Calculated properties

Formula & Symmetry & Case & Method & Formation energy [eV] \\
\hline
BaPbOsO6 & P312, trigonal & neutral native barium interstitial, pure-element reservoirs, 27-atom supercell & SevenNet-0 (machine-learned potential) & -3.8 \\